Computed values

We ran r²SCAN on the (11-23) surface of Lu2MgNi9 (R3m) and found that its surface energy is 2.13 J/m2.
When a MnNiAl2(100) slab (I4/mmm) is calculated with r²SCAN, the surface energy is 1.59 J/m2.
When a LiLa(CN2)2(001) slab (P2_1/m) is calculated with r²SCAN+rVV10, the surface energy is 0.59 J/m2.
When a RaPtSi3(001) slab (I4mm) is calculated with r²SCAN, the surface energy is 0.77 J/m2.